First-principles data

1. BeSe (F-43m), slip by 1/2[1-10] on (111), in the glide set: LDA on r²SCAN geometries (remark: not checked against measurements) unstable stacking fault energy (also relaxed sideways) 1115 mJ/m²
2. cubic gallium phosphide (F-43m), slip by 1/2[1-10] on (110): PBEsol on r²SCAN geometries (remark: not checked against measurements) unstable stacking fault energy (also relaxed sideways) 1658 mJ/m²
3. hexagonal beryllium oxide (P63mc), slip by 1/3[1-100] on (0001), in the glide set: r²SCAN (remark: not checked against measurements) unstable stacking fault energy (relaxed only along the normal) 1735 mJ/m², fraction of the slip at the energy's maximum (relaxed only along the normal) 0.5, greatest restoring stress (relaxed only along the normal) 35.32 GPa, fault energy after the whole slip (relaxed only along the normal) 75.1 mJ/m²
4. IrSi (Pnma), slip by [001] on (010), between atomic planes 1.63 Å apart, axes b < a < c: LDA on r²SCAN geometries (remark: not checked against measurements) unstable stacking fault energy (relaxed only along the normal) 1688 mJ/m²
5. cubic silicon carbide (F-43m), slip by 1/6[11-2] on (111), in the glide set, with 10×10²⁰ free electrons per cm³: HSE06 on r²SCAN geometries (remark: not checked against measurements) unstable stacking fault energy (relaxed only along the normal) 3140 mJ/m², fault energy after the whole slip (relaxed only along the normal) 70.0 mJ/m²
6. cubic niobium (Im-3m), slip by 1/2[1-11] on (110), under 3% tensile strain along the plane's normal, counting the work against that constant stress: RPBE on r²SCAN geometries (remark: not checked against measurements) unstable stacking fault energy (relaxed only along the normal) 549 mJ/m²
7. cubic silver (Fm-3m), slip by 1/6[11-2] on (111), under 2% tensile biaxial strain in the plane: RPBE on r²SCAN geometries (remark: not checked against measurements) unstable stacking fault energy (relaxed only along the normal) 93.9 mJ/m², fault energy after the whole slip (relaxed only along the normal) 13.0 mJ/m²
8. RuGa (Pm-3m), slip by [001] on (110): LDA on r²SCAN geometries (remark: not checked against measurements) unstable stacking fault energy (relaxed only along the normal) 850 mJ/m²
9. cubic cobalt disilicide (Fm-3m), slip by 1/2[1-10] on (111), between atomic planes 1.53 Å apart: PBEsol on r²SCAN geometries (remark: not checked against measurements) unstable stacking fault energy (relaxed only along the normal) 1857 mJ/m²
10. GaAs (F-43m), slip by 1/6[11-2] on (111), in the glide set, beside an intrinsic fault, as in twinning: LDA on r²SCAN geometries (remark: not checked against measurements) unstable stacking fault energy (relaxed only along the normal, relative to the perfect crystal) 1387 mJ/m², fault energy after the whole slip (relaxed only along the normal, relative to the perfect crystal) 46.5 mJ/m²
11. cubic boron arsenide (F-43m), slip by 1/2[1-10] on (111), in the shuffle set, with 2×10²⁰ free electrons per cm³: HSE06 on r²SCAN geometries (remark: not checked against measurements) unstable stacking fault energy (also relaxed sideways) 3050 mJ/m²
12. cubic aluminum arsenide (F-43m), slip by 1/2[1-10] on (111), in the shuffle set, under 3% compressive strain along the plane's normal, counting the work against that constant stress: HSE06 on r²SCAN geometries (remark: not checked against measurements) unstable stacking fault energy (also relaxed sideways) 1065 mJ/m²
13. cubic zinc selenide (F-43m), slip by 1/2[1-10] on (110): LDA on r²SCAN geometries (remark: not checked against measurements) unstable stacking fault energy (relaxed only along the normal) 1032 mJ/m²
14. hexagonal cadmium selenide (P63mc), slip by 1/3[-1-123] on (11-22), between atomic planes 1.39 Å apart: PBEsol on r²SCAN geometries (remark: not checked against measurements) unstable stacking fault energy (also relaxed sideways) 780 mJ/m²
15. tetragonal titanium trialuminide (I4/mmm), slip by [010] on (001), between atomic planes 2.14 Å apart: PBEsol on r²SCAN geometries (remark: not checked against measurements) unstable stacking fault energy (relaxed only along the normal) 1991 mJ/m²
16. cubic silicon (Fd-3m), slip by 1/2[1-10] on (111), in the shuffle set, under 2% compressive biaxial strain in the plane: r²SCAN (remark: not checked against measurements) unstable stacking fault energy (also relaxed sideways) 1670 mJ/m², fraction of the slip at the energy's maximum (also relaxed sideways) 0.5
17. Mg (P63/mmc), slip by 1/3[-1-123] on (11-22): PBEsol on r²SCAN geometries (remark: not checked against measurements) unstable stacking fault energy (relaxed only along the normal) 538 mJ/m²
18. orthorhombic palladium monogermanide (Pnma), slip by [010] on (101), between atomic planes 1.60 Å apart, axes b < a < c: r²SCAN (remark: not checked against measurements) unstable stacking fault energy (relaxed only along the normal) 906 mJ/m², fraction of the slip at the energy's maximum (relaxed only along the normal) 0.5, greatest restoring stress (relaxed only along the normal) 7.95 GPa
19. cubic AlIr (Pm-3m), slip by [001] on (100): PBEsol on r²SCAN geometries (remark: not checked against measurements) unstable stacking fault energy (relaxed only along the normal) 1532 mJ/m²
20. cubic zinc telluride (F-43m), slip by 1/2[1-10] on (111), in the shuffle set, with 2×10²⁰ free holes per cm³: LDA on r²SCAN geometries (remark: not checked against measurements) unstable stacking fault energy (also relaxed sideways) 675 mJ/m²
21. ZrN (Fm-3m), slip by 1/2[1-10] on (111): PBEsol on r²SCAN geometries (remark: not checked against measurements) unstable stacking fault energy (relaxed only along the normal) 2331 mJ/m²
22. cubic indium phosphide (F-43m), slip by 1/2[1-10] on (111), in the shuffle set, with 10×10²⁰ free electrons per cm³: PBEsol on r²SCAN geometries (remark: not checked against measurements) unstable stacking fault energy (relaxed only along the normal) 678 mJ/m²
23. orthorhombic copper germanide (Pmmn), slip by [010] on (001), between atomic planes 1.48 Å apart, axes b < c < a: LDA on r²SCAN geometries (remark: not checked against measurements; the true top may lie between two points) unstable stacking fault energy (also relaxed sideways) 854 mJ/m²
24. cubic boron nitride (F-43m), slip by 1/2[110] on (001), between atomic planes 0.90 Å apart: HSE06 on r²SCAN geometries (remark: not checked against measurements) unstable stacking fault energy (relaxed only along the normal) 15376 mJ/m²